{"formula": "silicon-I", "case": "H interstitial defect neighboring a Fe interstitial defect (H_i–Fe_i), charge 0, spin 3/2, about Cs symmetry, nucleus: Si with 1 H at 1.58 Å, 3 Si at 2.32 to 2.39 Å and 1 Fe at 2.39 Å, 2.39 Å from the atom with the most spin", "xc": "hybrid DFT (HSE06)", "integrated spin magnetization in the atom's Voronoi volume [electrons]": 0.019, "s-projected spin magnetization within the atom's PAW sphere [electrons]": 0.002, "p-orbital spin population in the atom's PAW sphere [electrons]": 0.007, "d-projected spin magnetization within the atom's PAW sphere [electrons]": -0.002}
{"formula": "β-silicon nitride", "case": "C-for-Si substitution neighboring a C-for-Si substitution (C_Si–C_Si), charge -1, spin 1/2, about C1 symmetry, nucleus: Si with 4 N at 1.72 to 1.74 Å, 2.58 Å from the atom with the most spin", "xc": "DD-PBE0 on HSE06 geometries", "remark": "this charge is never the stable one", "integrated spin magnetization in the atom's Voronoi volume [electrons]": 0.030}
{"formula": "monoclinic hafnium oxide", "sg": "P2_1/c", "case": "C-for-O substitution neighboring a C-for-O substitution (C_O–C_O), charge -1, spin 1/2, on the O site with 4 Hf at a mean 2.20 Å and the O site with 3 Hf at a mean 2.08 Å, about C1 symmetry, nucleus: Hf with 5 O at 2.03 to 2.21 Å and 2 C at 2.14 to 2.17 Å, 2.14 Å from the atom with the most spin", "xc": "PBEsol on HSE06 geometries", "integrated spin magnetization in the atom's Voronoi volume [electrons]": 0.013}
{"formula": "HfZrO4 (HZO)", "sg": "Pc", "case": "zirconium–oxygen divacancy (V_Zr–V_O), polar orthorhombic phase, Hf and Zr in alternate (001) planes, charge -3, spin 1/2, on the O site with 1 Hf and 2 Zr at a mean 2.11 Å, about C1 symmetry, nucleus: Hf with 7 O at 2.03 to 2.28 Å, 3.5 Å from the atom with the most spin", "xc": "hybrid DFT (HSE06)", "integrated spin magnetization in the atom's Voronoi volume [electrons]": 0.009, "s-projected spin magnetization within the atom's PAW sphere [electrons]": 0.001, "d-projected spin magnetization within the atom's PAW sphere [electrons]": 0.007}